Simulation summary

α-cristobalite SiO<sub>2</sub>(101) surface with 4.9 single silanol groups per nm², band of the rock of CH3 bonded to N (the highest in wavenumber of 3 such; 3 modes per cell) at the reacting site after the step O-SiMe3* + Sn(NMe2)4 → O-Sn(NMe2)3* + SiMe3(NMe2) (earlier: SiMe3(NMe2) binds at O-H and loses NMe2 as HNMe2), 1.6 nm² supercell; DFT (PBEsol) (remark: not checked against measurements; the product may have lower forms); per-cell infrared absorption intensity for light polarized normal to the surface 20 km/mol